Computed values

compound & functional & remark & result \\
\hline
cubic BeSe(110)/tetragonal CuGaS₂(110) interface, lattice match 2 & r²SCAN+rVV10 & - & work of separation 0.20 J/m²; shortest distance across 2.15 Å; interface dipole -0.05 eV \\
Y₃Si₅ deposited on Si(100), with interfacial Be & r²SCAN with HSE06 band edges & this method failed its lab check & electron barrier 0.34 eV; hole barrier 0.78 eV \\